Computed values

When Li7Mg (P-6m2) is calculated with DFT-PBEsol, the density of states within about 0.2 eV of the Fermi level is 0.492 states/eV per atom.

When VGe3 (Pm-3n) (+0.8% uniaxial strain along [111]) is calculated with SCAN, the density of states within about 0.2 eV of the Fermi level is 0.513 states/eV per atom, the spin polarisation near the Fermi level is -5.62 % and the largest spin moment on one atom is 1.842 μB.

When MnCoPt2Ni4 (Pmm2) is calculated with TPSS, the density of states within about 0.2 eV of the Fermi level is 0.984 states/eV per atom, the spin polarisation near the Fermi level is -58.97 % and the largest spin moment on one atom is 3.593 μB.

When Ba2BiNbO6 (P4/mmm) (under an applied pressure of 12 GPa) is calculated with PW91 (remark: doubtful), the density of states within about 0.2 eV of the Fermi level is 0.127 states/eV per atom.